We ran r2SCAN on Zn$_5$Au$_4$Pt (space group P4/mmm) (remark: elastically unstable) and found that its volumetric mass density is 14.2 g/cm^3.